Simulation summary

[G₀W₀@HSE06] Co3F8 (space group Cmmm, orthorhombic): smallest same-spin direct gap from G0W0 on top of HSE06 = 5.02 eV, CBM exchange splitting (G0W0, HSE06 starting point) = 3.36 eV, HSE06+G0W0 band gap = 3.70 eV, valence band edge spin splitting (HSE06+G0W0) = 1.23 eV
[G₀W₀@HSE06] CdMn2O3 (space group Immm): smallest same-spin direct gap from G0W0 on top of HSE06 = 2.19 eV, CBM exchange splitting (G0W0, HSE06 starting point) = 0.00 eV, HSE06+G0W0 band gap = 2.01 eV, valence band edge spin splitting (HSE06+G0W0) = 0.00 eV